Computed values

Compound & Case & Functional & Smallest Ti-Cu spacing around the Ti solute [Å] & Q$_{Bader}$(Ti solute) [e] & Hirshfeld magnetic moment on the Ti solute atom [Bohr magnetons] & Voronoi atomic volume of segregated Ti [Å³] \\
\hline
Ti-doped Σ7(111) twist grain boundary in fcc Cu & ground-state solute position, one solute per 1.16 nm² of boundary & DFT-r2SCAN & 2.39 & 1.40 & 0.00 & 12.8 \\